Simulation summary

compound; symmetry; system; theory; remark; result
TaWS2Se2; P3m1; Sb incorporated on the Ta sublattice, site fraction 1/4; PBE+rVV10L; -; density of states within about 0.4 eV of the Fermi level 0.242 states/eV per atom
MoN; P6_3/mmc; neutral O interstitial, 32 atoms/cell; DFT-LDA; -; density of states within about 0.4 eV of the Fermi level 0.414 states/eV per atom
hexagonal Ta5Si3; -; neutral Si on the Ta site (8-fold site), 32 atoms/cell; GGA-PBEsol; -; density of states within about 0.4 eV of the Fermi level 0.628 states/eV per atom
Ti5NiBSi2; Amm2; -; GGA-PBEsol; -; density of states within about 0.4 eV of the Fermi level 0.921 states/eV per atom
skutterudite FeSb3; -; neutral Fe on the Sb site, 32 atoms/cell; GGA-PBE; -; "density of states within about 0.4 eV of the Fermi level 0.794 states/eV per atom; spin polarisation near the Fermi level -48.18 %; net spin moment of the cell 8.895 μB; largest spin moment on one atom 2.558 μB"
Ti; Cmcm; -; WC; -; density of states within about 0.4 eV of the Fermi level 1.263 states/eV per atom
TaWC; P3m1; O incorporated on the C sublattice, site fraction 1/9; GGA-PBE; -; density of states within about 0.4 eV of the Fermi level 0.401 states/eV per atom
AuCu3-type MgPd3; -; Ce incorporated on the Mg sublattice, dopant: Ce, 11.1%; DFT-LDA; -; density of states within about 0.4 eV of the Fermi level 0.824 states/eV per atom
fluorite-type NiSi2; -; In incorporated on the Si sublattice, site fraction 1/16; revTPSS; -; density of states within about 0.4 eV of the Fermi level 0.277 states/eV per atom
Pd8In2Se; P4/mmm; Sn incorporated on the In sublattice, dopant: Sn, 25%; PW91; -; density of states within about 0.4 eV of the Fermi level 0.348 states/eV per atom
HfTiMoN3; Pm; -; GGA-PBE; -; density of states within about 0.4 eV of the Fermi level 0.352 states/eV per atom
MoCu2Rh; P-6m2; -; GGA-PBE; -; density of states within about 0.4 eV of the Fermi level 0.833 states/eV per atom
AgCuAl2; P4mm; -; GGA-PBE; doubtful; density of states within about 0.4 eV of the Fermi level 0.394 states/eV per atom
MoSiC2; P3m1; -; DFT-LDA; -; density of states within about 0.4 eV of the Fermi level 0.400 states/eV per atom
ordered Ta1.5Nb1.5CB2; P-3m1; -; r²SCAN; -; density of states within about 0.4 eV of the Fermi level 0.309 states/eV per atom
TiNb2MoSi8; C222; neutral vacancy on the Nb sublattice, 24 atoms/cell; AM05; -; density of states within about 0.4 eV of the Fermi level 0.350 states/eV per atom